First-principles data

At the HSE06, on the structure from r²SCAN+U level, wolframite-type MnMoO4 (space group P2/c, No. 13) shows a high-frequency dielectric constant ε∞ of 5.53.

At the DFT-HSE06 level, beta-La2WO6 (space group P2_12_12_1, No. 19) shows a high-frequency dielectric constant ε∞ of 4.37, a lowest zone-center optical phonon frequency of 43 cm⁻¹ and a frequency of the highest optical mode at the Γ point (LO–TO splitting included) of 911 cm⁻¹.

According to r²SCAN+U, La2W2O9 (space group P21/c) has a high-frequency dielectric constant ε∞ of 4.66, a lowest zone-center optical phonon frequency of 53 cm⁻¹, a frequency of the highest optical mode at the Γ point (LO–TO splitting included) of 887 cm⁻¹, a lowest polar transverse optical phonon frequency ωTO of 70 cm⁻¹ and a static birefringence of 2.28.

At the r²SCANh level, Ba3MgSb2O9 (space group P6_3/mmc, No. 194) shows a high-frequency dielectric constant ε∞ of 3.56, a lowest zone-center optical phonon frequency of 57 cm⁻¹ and a frequency of the highest optical mode at the Γ point (LO–TO splitting included) of 783 cm⁻¹.

At the HSE06, on the structure from r²SCAN+U level, CoAs2O6 (space group P-31m, No. 162) shows a high-frequency dielectric constant ε∞ of 3.80.

At the r²SCANh level, K2TeO3 (space group P-3, No. 147) shows a high-frequency dielectric constant ε∞ of 2.65, a lowest zone-center optical phonon frequency of 73 cm⁻¹ and a frequency of the highest optical mode at the Γ point (LO–TO splitting included) of 790 cm⁻¹.

At the HSE06, on the structure from r²SCAN level, MgFeGaO4 (space group P4_122, No. 91) shows a high-frequency dielectric constant ε∞ of 3.98.

According to HSE06, on the structure from r²SCAN+U, Li3FeV4O12 (space group C2, No. 5) has a high-frequency dielectric constant ε∞ of 4.30.